r²SCAN run on orthorhombic SrPd₂P (Pnma, #62) finished: ε2^inter(0.5 eV) = 28, ε2^inter(0.75 eV) = 23, ε2^inter(1 eV) = 14, ε2^inter(1.25 eV) = 11, ε2^inter(1.5 eV) = 11, ε2^inter(2 eV) = 14
r²SCAN run on tetragonal YPt₇Sn₂P₂ (I4/mmm, #139) finished: ε2^inter(3 eV) = 13, ε2^inter(5 eV) = 7.0
r²SCAN run on SrMg3In9 (C2/m) finished: ε2^inter(3 eV) = 7.5, ε2^inter(5 eV) = 1.6
r²SCAN run on orthorhombic TiPd₄Pt₃ (Immm, #71) finished: ε2^inter(3 eV) = 17, ε2^inter(5 eV) = 4.8
r²SCAN run on tetragonal Ta₂RuPt (P4/mmm, #123) finished: ε2^inter(0.5 eV) = 68, ε2^inter(0.75 eV) = 21, ε2^inter(1 eV) = 14, ε2^inter(1.25 eV) = 11, ε2^inter(1.5 eV) = 14, ε2^inter(2 eV) = 22
r²SCAN run on tetragonal BaPdAuIn₂ (P4/nmm, #129) finished: ε2^inter(0.5 eV) = 63, ε2^inter(0.75 eV) = 56, ε2^inter(1 eV) = 40, ε2^inter(1.25 eV) = 25, ε2^inter(1.5 eV) = 21, ε2^inter(2 eV) = 13
r²SCAN run on rhombohedral ScHf₃Zr₃N₈ (R-3m, #166) finished: ε2^inter(3 eV) = 4.6, ε2^inter(5 eV) = 5.4
r²SCAN run on tetragonal Sr₂MgGa (P4/mmm, #123) finished: ε2^inter(3 eV) = 4.7, ε2^inter(5 eV) = 2.5
r²SCAN run on Ir2PdGa3 (P4/mmm) finished: ε2^inter(3 eV) = 12, ε2^inter(5 eV) = 7.1
r²SCAN run on monoclinic Ag₂Ga₃Al₄ (C2/m, #12) finished: ε2^inter(3 eV) = 11, ε2^inter(5 eV) = 2.2
r²SCAN run on tetragonal Ca₅Cu₂In (I4/mcm, #140) finished: ε2^inter(0.5 eV) = 73, ε2^inter(0.75 eV) = 41, ε2^inter(1 eV) = 35, ε2^inter(1.25 eV) = 27, ε2^inter(1.5 eV) = 18, ε2^inter(2 eV) = 9.9
r²SCAN run on Ta2Rh5Pt (Pbam) finished: ε2^inter(3 eV) = 40, ε2^inter(5 eV) = 10
r²SCAN run on orthorhombic Pd₂PtGa₂ (Cmc2₁, #36) finished: ε2^inter(3 eV) = 12, ε2^inter(5 eV) = 7.5
r²SCAN run on tetragonal Ti₂Pd₃Au (P4mm, #99) finished: ε2^inter(3 eV) = 24, ε2^inter(5 eV) = 9.0
r²SCAN run on Sr2Zn3In4Al (P-4m2) finished: ε2^inter(3 eV) = 17, ε2^inter(5 eV) = 4.2
r²SCAN run on tetragonal Ni₄Zn (I4/m, #87) finished: ε2^inter(3 eV) = 9.5, ε2^inter(5 eV) = 7.3
r²SCAN run on Y2RhPd3Ge4 (P-4m2) finished: ε2^inter(0.5 eV) = 45, ε2^inter(0.75 eV) = 28, ε2^inter(1 eV) = 28, ε2^inter(1.25 eV) = 24, ε2^inter(1.5 eV) = 25, ε2^inter(2 eV) = 14
r²SCAN run on monoclinic Nb₅W₅Mo₂ (C2/m, #12) finished: ε2^inter(0.5 eV) = 67, ε2^inter(0.75 eV) = 43, ε2^inter(1 eV) = 34, ε2^inter(1.25 eV) = 32, ε2^inter(1.5 eV) = 29, ε2^inter(2 eV) = 23
r²SCAN run on tetragonal LaYCuAg (P4mm, #99) finished: ε2^inter(3 eV) = 7.5, ε2^inter(5 eV) = 6.7
r²SCAN run on tetragonal ZrPd₇ (I4/mmm, #139) finished: ε2^inter(3 eV) = 14, ε2^inter(5 eV) = 6.9
r²SCAN run on hexagonal ZnZr₄N₃ (P6₃/mmc, #194) finished: ε2^inter(3 eV) = 6.6, ε2^inter(5 eV) = 5.8
r²SCAN run on monoclinic La₂NiGa (P2₁/m, #11) finished: ε2^inter(0.5 eV) = 56, ε2^inter(0.75 eV) = 52, ε2^inter(1 eV) = 41, ε2^inter(1.25 eV) = 34, ε2^inter(1.5 eV) = 27, ε2^inter(2 eV) = 17
r2SCAN+rVV10 run on hexagonal BaTa₃Se₆ (P6₃/mcm, #193) finished: ε2^inter(0.5 eV) = 0.15, ε2^inter(0.75 eV) = 0.00, ε2^inter(1 eV) = 0.00, ε2^inter(1.25 eV) = 0.00, ε2^inter(1.5 eV) = 0.07, ε2^inter(2 eV) = 3.8
r²SCAN run on rhombohedral Ca₂Mg₃Al (R-3m, #166) finished: ε2^inter(3 eV) = 6.8, ε2^inter(5 eV) = 2.9
r²SCAN run on hexagonal Nb₄SnC₂P (P-6m2, #187) finished: ε2^inter(0.5 eV) = 74, ε2^inter(0.75 eV) = 45, ε2^inter(1 eV) = 34, ε2^inter(1.25 eV) = 23, ε2^inter(1.5 eV) = 23, ε2^inter(2 eV) = 18
r²SCAN run on LaPd2Si3 (I4/mmm) finished: ε2^inter(0.5 eV) = 51, ε2^inter(0.75 eV) = 40, ε2^inter(1 eV) = 33, ε2^inter(1.25 eV) = 22, ε2^inter(1.5 eV) = 17, ε2^inter(2 eV) = 14
r²SCAN run on tetragonal Nb₂Pd₃Cu (P4/mmm, #123) finished: ε2^inter(3 eV) = 15, ε2^inter(5 eV) = 8.9
r²SCAN run on tetragonal ScNi₂Si₂ (P4/nmm, #129) finished: ε2^inter(3 eV) = 14, ε2^inter(5 eV) = 7.4
r²SCAN run on Ca3Pd7B2 (R-3m) finished: ε2^inter(3 eV) = 8.3, ε2^inter(5 eV) = 5.5
r²SCAN run on NiAl3 (Pnma) finished: ε2^inter(3 eV) = 24, ε2^inter(5 eV) = 7.9
r²SCAN run on Ba2ScIrO6 (Fm-3m) finished: ε2^inter(3 eV) = 1.8, ε2^inter(5 eV) = 2.8
r²SCAN run on cubic YMgPdGa (F-43m, #216) finished: ε2^inter(3 eV) = 13, ε2^inter(5 eV) = 7.8